Computed values

Formula, Space group, System, Theory, Result
Pb2SnSeTe2, Cm, "-2.25% biaxial strain in the (100) plane, other dimensions held", r2SCAN meta-GGA, mean NN distance 3.078 Å; smallest first-neighbour distance of selenium 2.997 Å; longest Se–X distance (X = first-shell neighbor) 3.178 Å
titanium(IV) oxide (TiO2), P6_222, in the GeO2 lattice, DFT (PBE), mean NN distance 1.764 Å; avg. NN distance at the Ti site (4 neighbors) 1.764 Å
ferrous telluride (FeTe), -, two-dimensional (2D) nanosheet, DFT (PBE), mean NN distance 2.568 Å; z_max − z_min of the atomic positions 3.673 Å; length of lattice vector a 3.617 Å; avg. NN distance at the Te site (4 neighbors) 2.577 Å
Li2TaNbO6, R-3, "-4.5% biaxial strain in the (11-20) plane, other dimensions held", DFT (PBE), mean NN distance 1.901 Å; smallest first-neighbour distance of tantalum 1.953 Å; longest Ta–X distance (X = first-shell neighbor) 1.977 Å